At the CCSD(T)//ωB97X-D3(BJ) level, gaseous NiO (name: nickel monoxide) (remark: not checked against measurements) shows a vertical ionization energy of 9.19 eV and a vertical electron affinity of 1.41 eV.
At the rev-vdW-DF2 level, the surface reaction H₂O(ads) → OH(ads) + H(ads) on ScSi(010) with mixed Sc/Si termination (c < a < b) (remark: not checked against measurements) shows a reaction energy (each species adsorbed separately) of -1.34 eV.